Calculated properties

Q: What does LDA give for a selenium atom occupying an indium lattice site in WZ AsIn (1 in 18) (remark: doubtful: it includes the strain energy of another functional's geometry)?
A: The substitution energy is 2.36 eV.